Task: estimate the r²SCAN result for an O atom (bonded to 3 In and 1 Zn at 2.07 to 2.31 Å) in amorphous 3:1:2 indium-gallium-zinc oxide (quenched sample no. 2, free of defects) (remark: such values missed their lab check; a learned potential made the glass; the sign means little, as η is near 1).
Answer: electric quadrupole coupling constant C_Q of the O-17 nucleus -2.53 MHz and electric field gradient asymmetry parameter 0.98

Q: What does r²SCAN give for an O atom (bonded to 2 In, 1 Ga and 1 Zn; 3.07 Å from the defect) at interstitial H (charge -1; as H on metal; nearest metals Ga at 1.6 Å, Zn at 1.8 Å, Zn at 2.9 Å, Ga at 3.1 Å and Zn at 3.5 Å) in amorphous form of InGaZnO₄ (remark: such values missed their lab check; a learned potential made the glass; usually not the lowest form at this charge; includes a lasting rearrangement of the glass)?
A: The electric quadrupole coupling constant C_Q of the O-17 nucleus is -3.12 MHz and the electric field gradient asymmetry parameter is 0.78.